Computed values

threefold-coordinated C atom (Si_3≡C•) near the interface of SiO2 on polar 4H-SiC faces, 0.8 Å into the 4H-SiC from interface 2, the C face, (000-1), of 4H-SiC against SiO2, total charge 0, reaction: C• + HCl → C-Cl + H; hybrid DFT (HSE06) (remark: one path at one site in one model; not checked against measurements); reaction energy from separated reactants to separated products 2.86 eV
monoclinic (P21/c) HfO2 with Sr on 6.25% of the cation sites and Mo on 6.25% of the cation sites, stress-free, one quasi-random Hf28Sr2Mo2O64 cell; r²SCAN+rVV10; monoclinic angle 98.9 degrees; volume per cation site 34.68 Å³
Hf [P63/mmc], Sn migration by the vacancy mechanism, on Hf's site, paired with a vacancy of Hf; DFT (r2SCAN); magnetic moment of Sn (in the lowest state) 0 μB; relaxation volume (in the lowest state) -9.8 Å³; shortest Sn-Hf distance (in the lowest state) 3.08 Å
TaN [P-62m], dissolved Be, rich limits set by the pure elements or spontaneous vacancies, ignoring other compounds; DFT (r2SCAN) (remark: this method missed its lab check; may not be converged with the cell's size; this route is in doubt); equilibrium activation energy of diffusion by Ta vacancies, from its most stable site (Ta-rich) 7.09 eV; equilibrium activation energy of diffusion by Ta vacancies, from its most stable site (N-rich) 4.39 eV
HfZrO4 [Pc], Cr on Hf's site, net spin 1 μB at charge +1 and 2 μB at charge 0; DD-r²SCAN (remark: such values missed their lab check); relaxation energy (charge +1, from the geometry of charge 0) 1.12 eV; Huang Rhys factor (charge +1, from the geometry of charge 0) 31; effective phonon energy (charge +1, along the +1/0 configuration coordinate) 30 meV; relaxation energy (charge 0, from the geometry of charge +1) 1.34 eV; Huang Rhys factor (charge 0, from the geometry of charge +1) 39; effective phonon energy (charge 0, along the +1/0 configuration coordinate) 29 meV
Al(CH3CH(CH2)CH3)2(dmap) adsorbed on Al/Cu-terminated θ-CuAl2(101), dmap: 1-dimethylamino-2-propoxide; r²SCAN+rVV10//rev-vdW-DF2 (remark: the same calculation in rev-vdW-DF2 missed its lab check on binding energies); harmonic free energy of adsorption at 10 Pa (200 °C) -0.38 eV; harmonic free energy of adsorption at 10 Pa (300 °C) -0.07 eV; harmonic free energy of adsorption at 10 Pa (400 °C) 0.23 eV
cubic BAs [F-43m], Cu on B's site, in its lowest form at each charge; hybrid DFT (HSE06) (remark: not checked against measurements); change in formation energy at a hydrostatic volume change of -1.5% (charge -1, Fermi level at the valence band top) 158 meV; change in formation energy at a hydrostatic volume change of +1.5% (charge -1, Fermi level at the valence band top) -155 meV; change in formation energy at -2% biaxial strain in the (001) plane in the most favourable orientation (charge -1, Fermi level at the valence band top) 113 meV; change in formation energy at +2% biaxial strain in the (001) plane in the most favourable orientation (charge -1, Fermi level at the valence band top) -668 meV; change in formation energy at +1% strain under uniaxial stress along [110] in the most favourable orientation (charge -1, Fermi level at the valence band top) -165 meV
saddle point for the gas-phase ReF6 + SiCl4 → ReClF5 + SiCl3F ligand-exchange reaction, on the S = 1/2 spin surface; ωB97X-D3(BJ); Si-F distance (forming bond) 1.78 Å; Si-F Mayer bond order (forming bond) 0.67
amorphous In-Ga-O with In:Ga = 3:1, O atom (bonded to 2 In and 1 Ga; 2.62 Å from the defect) at interstitial H (charge -1; as a hydroxyl; nearest metals Ga at 2.3 Å, In at 2.4 Å, Ga at 2.6 Å, In at 2.6 Å and In at 3.4 Å); LAK on r²SCAN geometries (remark: such values missed their lab check; a learned potential made the glass; it may ionize in a larger cell; metals trap two of the electrons, and in HSE06 such forms are almost never as stable as charge +1); quadrupole coupling C_Q of ¹⁷O 3.48 MHz
amorphous In2O3, O atom (bonded to 4 In at 2.07 to 2.41 Å), defect-free, quenched sample 7; LAK on r²SCAN geometries (remark: such values missed their lab check; a learned potential made the glass); quadrupole coupling C_Q of ¹⁷O -2.81 MHz
monoclinic Ga2O3, defect pair of a Hf dopant on a Ga site and a missing Ga atom, at Ga sites with 4 O neighbors (average 1.84 Å) and 4 O neighbors (average 1.84 Å), spin moment 1 μB in the -1 charge state and 0 μB in the -2 charge state, with the -2 charge state in a metastable structure; DFT (r2SCAN) (remark: it has rearranged away from the named sites; one charge is never the lowest (negative U); this method missed its lab check); transition level above valence band (-1/-2) 1.33 eV; transition level below conduction band (-1/-2) 1.69 eV
fluorine incorporated in place of oxygen in an amorphous Ga-Zn-O network (Ga-to-Zn ratio of 2 to 1), O site, first coordination shell in the undefected structure: 3 Ga at 1.89, 1.93, 1.96 Å; hybrid DFT (HSE06) (remark: a learned potential made the glass; not checked against measurements; one site in one model; includes a lasting rearrangement of the glass); Fermi level, counted upwards from the conduction band minimum, at which the ion takes two electrons and parts into a neutral O vacancy and a distant ion (charge +1) 0.50 eV
SiH3Cl* scission to SiH3* + Cl* over Ni-terminated δ-phase Ni2Si (100) (lattice axes b < a < c) carrying 5.7 preadsorbed CO per nm², simulation cell of 1.05 nm² in the surface plane; rev-vdW-DF2 (remark: this method missed its lab check on clean surfaces' barriers; the layer rearranges into a higher form than its reference, and a lower one may exist; the barrier may be too high, as the path starts above the reactants' lowest state; no saddle was found on the path); energy of the proposed path's top above the separately adsorbed products 0.84 eV
shorted capacitor of wurtzite Al0.67Sc0.33N (0001) on Al(111) and under Ru(0001), 8 cation planes thick, ordered alloy with zigzag chains of the rarer cation, fcc Al and hcp Ru strained to fit the film, abrupt single-domain model, polarized away from the top interface; RPBE on r²SCAN+rVV10 geometries (remark: the same calculation in HSE06 missed its lab check); electron barrier (interface that the polarization points away from) 1.15 eV; electron barrier (interface that the polarization points toward) 0.88 eV; hole barrier (interface that the polarization points away from) 1.71 eV; hole barrier (interface that the polarization points toward) 1.98 eV
reaction Hf(cyclo[C(CH2)CHCHCHCH])* → Hf* + cyclo[C(CH2)CHCHCHCH]* on Hf/N-terminated HfN(100); RPBE//rev-vdW-DF2 (remark: this method puts whole depositions too far uphill); reaction energy (each species adsorbed separately) 1.60 eV
monoclinic HfO2 [P21/c, #14], defect pair of a Sn dopant on a Hf site and interstitial N, charge 0, spin 1/2, about C1 symmetry, nucleus: O with 1 Sn at 2.02 Å and 2 Hf at 2.02 to 2.13 Å, 2.76 Å from the atom with the most spin; hybrid DFT (HSE06); net p spin on the atom (in its PAW sphere) 0.015 electrons
α-cristobalite SiO2(101) with 4.9 single silanols per nm², reaction Zn-O-H* + Sn(NMe2)4 → Zn-O-Sn(NMe2)3* + HNMe2 (next cycle's ligand exchange; following O-H* + ZnMe2 → O-ZnMe* + CH4 and then O-ZnMe* + H2O → O-Zn(OH)* + CH4; the grafted Zn is bonded to one O and one OH of the surface), 1.63 nm² cell; r²SCAN+rVV10 (remark: not checked against measurements); adsorption energy before reaction (negative if bound) -1.91 eV; reaction energy (from the separated reactants to the separated products) -1.15 eV; reaction energy (from the separated reactants to the separated products, at the best site found) -1.21 eV; reaction energy (from the separated reactants to the adsorbed products, before desorption) -2.01 eV; desorption energy of the gaseous product 0.86 eV
aqueous cleavage of the Si-C bond of Si(OH)2F-CH2SiH3 (a cluster model of SiC or SiCO) by water (helped by NH3), 3 additional explicit H₂O, etchant at 1 mol L⁻¹, associative reaction path; ωB97M-V/SMD//B3LYP-D4 (remark: this method missed its lab check); gas-phase electronic part of the Gibbs energy barrier at 25 °C 45.5 kJ/mol; continuum solvation part of the Gibbs energy barrier at 25 °C 17.1 kJ/mol; zero-point part of the Gibbs energy barrier at 25 °C 8.0 kJ/mol; thermal enthalpy part of the Gibbs energy barrier at 25 °C -2.5 kJ/mol; entropic (-TΔS) part of the Gibbs energy barrier at 25 °C 59.7 kJ/mol
amorphous InGaZnO4 of low density (4.75 g/cm³), O atom (bonded to 1 Ga and 2 Zn; 3.34 Å from the defect) at two interstitial H from a split H2 (charge 0; as one H on metal and a hydroxyl; the metals nearest to either H are In at 1.7 Å, Zn at 2.4 Å, Zn at 2.4 Å, In at 2.8 Å and Zn at 3.4 Å); LAK on r²SCAN geometries (remark: such values missed their lab check; a learned potential made the glass; the structure isn't a minimum in HSE06); quadrupole coupling C_Q of ¹⁷O 4.72 MHz
amorphous In-Ga-O with In:Ga = 1:5, O atom (neighbours Ga at 1.84 Å (which has 4 O), In at 2.10 Å (6 O), In at 2.17 Å (5 O)), quenched, defect-free, sample ID 5, 1 eV broadening applied, energy calibrant: measured ZnO peak; r²SCAN with a full core hole (remark: such values missed their lab check; a learned potential made the glass); onset of the O K-edge absorption (where the cross-section reaches 0.25 Mb) 531.78 eV; centroid of the O K-edge absorption (over 528 to 548 eV) 538.48 eV; peak energy of the O K-edge absorption (1st of 4 peaks) 533.1 eV; peak energy of the O K-edge absorption (2nd of 4 peaks) 535.5 eV; peak energy of the O K-edge absorption (3rd of 4 peaks) 538.1 eV; peak energy of the O K-edge absorption (4th of 4 peaks) 544.1 eV
the reaction AlI3* → AlI2* + I* on Al/Sc-terminated Al3Sc(111) precovered with 2.5 (MeCp) per nm², 2.03 nm² cell; r²SCAN+rVV10//rev-vdW-DF2 (remark: the same calculation in rev-vdW-DF2 missed its lab check on clean surfaces' barriers; the surface itself rearranges; may include a further rebuilding of the surface; the clean surface's cell may differ in width); energy of the transition state less that on the clean surface, both relative to the gas 0.77 eV
zinc-blende InP [F-43m], N on P's site next to a vacancy of P, charge -1, atom: P with 4 In at 2.54 to 2.63 Å, 4.1 Å from the defect; r²SCAN ΔSCF (remark: such values missed their lab check, which had only other elements; one k-point can split like atoms by about 0.3 eV); core-level P 2p binding-energy shift (relative to the perfect crystal) -0.45 eV; initial-state part of the P 2p shift (relative to the perfect crystal) -0.38 eV; final-state (screening) part of the P 2p shift (relative to the perfect crystal) -0.07 eV
a-In–Ga–Zn–O with cation ratio In:Ga:Zn = 2:1:1, O atom (bonded to 4 In; 3.41 Å from the defect) at an O vacancy holding one H (charge -1; as H on metal; the missing O was bonded to 1 In, 2 Ga and 1 Zn; nearest metals Ga at 1.6 Å, Ga at 1.6 Å, Zn at 2.1 Å, In at 2.1 Å and In at 3.7 Å); DFT (r2SCAN) (remark: such values missed their lab check; a learned potential made the glass; it may ionize in a larger cell; metals trap two of the electrons, and in HSE06 such forms are almost never as stable as charge +1; the sign means little, as η is near 1); quadrupole coupling C_Q of ¹⁷O 2.98 MHz; field-gradient asymmetry η 0.98
interstitial H in the near-interface region of the HfO2/In-terminated InP(001) system, 0.5 Å into the amorphous HfO2 from interface 2, the lower cation-terminated (001) face of InP against HfO2, bonded to 1 H at charge +1, bonded to 1 Hf + 1 In at charge -1; TASK (remark: one site in one model; one charge is only metastable; the defect moves or rebonds away from this site; the same calculation in HSE06 missed its lab check); transition level above valence band of InP (+1/-1) 1.85 eV
initially bare rutile SnO2(110), after replacing 4.7 O per nm² by S, reaction O(surface) + 1/2 S2(g) → S(surface) + 1/2 O2(g), lateral cell area of 1.29 nm²; RPBE//r²SCAN+rVV10 (remark: not checked against measurements; sensitive to the slab's thickness); mean reaction energy (from zero up to this coverage) 1.23 eV
Ca solute atom in the [001]-tilt Σ5 (210) symmetric grain boundary of bcc Mo, Γ = 1/0.89 atoms/nm²; RPBE (remark: the same calculation in r2SCAN missed its lab check); segregation energy from a substitutional site in bulk Mo (negative if bound) (most stable site) -1.43 eV
Co at the coincidence interface of Cu(111) with two sheets of 2H-MoS2, area per solute 1.04 nm², supercell with 19:12 surface cells, rotation angle 6.6°, in-plane strains in MoS2 of -0.2% and -0.2%; r²SCAN+rVV10 (remark: not checked against measurements; an idealized interface, with no sites tried inside the MoS2); segregation energy from a substitutional site in bulk Cu (negative if bound) (most stable site) -0.04 eV
amorphous In-Ga-O with In:Ga = 1:2, Ga atom (bonded to 5 O; 3.70 Å from the defect) at an O vacancy holding two H (charge +2; as one H on metal and a hydroxyl; the missing O was bonded to 1 In and 2 Ga; nearest metals Ga at 1.9 Å, In at 2.2 Å, Ga at 2.5 Å, Ga at 2.8 Å and Ga at 3.6 Å); HSE06 on r²SCAN geometries (remark: such values missed their lab check; a learned potential made the glass); quadrupole coupling C_Q of ⁷¹Ga -26.5 MHz
Si–N bond cleavage by aqueous OH⁻ in the silicon nitride cluster model SiF3-N(SiH3)2, 6 additional explicit H₂O, etchant at 1 mol L⁻¹, associative reaction path; r²SCAN-D4/SMD//B3LYP-D4 (remark: this method missed its lab check; in ωB97M-V/SMD it lies below a neighboring minimum, so is no barrier from that side); Gibbs energy of the second transition state relative to the separated reactants (Si-O forms, 25 °C) -31.3 kJ/mol; Gibbs energy of the fourth transition state relative to the separated reactants (Si-N breaks, 25 °C) -58.1 kJ/mol
aniline adsorbed on GaAs(110), with one OH on each top Ga and one H on each top As, intact molecule, surface coverage 0.74 nm^-2; rev-vdW-DF2//r²SCAN+rVV10 (remark: not checked against measurements; the clean slab may have lower forms; a bond of the surface opens); adsorption energy (negative if bound) -0.72 eV
a-In–Ga–Zn–O with cation ratio In:Ga:Zn = 10:1:1, O atom (bonded to 3 In and 1 Zn; 3.51 Å from the defect) at interstitial H (charge +1; as a hydroxyl; nearest metals Zn at 2.5 Å, In at 2.8 Å, In at 2.9 Å, In at 3.0 Å and In at 3.0 Å); LAK on r²SCAN geometries (remark: such values missed their lab check; a learned potential made the glass; the structure isn't a minimum in HSE06; includes a lasting rearrangement of the glass); quadrupole coupling C_Q of ¹⁷O 3.26 MHz
aqueous cleavage of the Si-H bond of Si-H at a corner of a ten-atom cage cut from silicon and capped with H, as on a (111) face (a cluster model of silicon) by water (helped by H3PO4), 3 additional explicit H₂O, etchant at 1 mol L⁻¹, associative reaction path; LC-ωPBE-D3(BJ)/SMD//B3LYP-D4 (remark: this method missed its lab check); Gibbs energy of the reactant complex relative to the separated reactants (25 °C) 20.4 kJ/mol; Gibbs energy of the intermediate relative to the separated reactants (adduct, 25 °C) 158.0 kJ/mol; Gibbs energy of the second transition state relative to the separated reactants (Si-H breaks and 2 H transfers, 25 °C) 162.6 kJ/mol; Gibbs energy of the product complex relative to the separated reactants (25 °C) -15.0 kJ/mol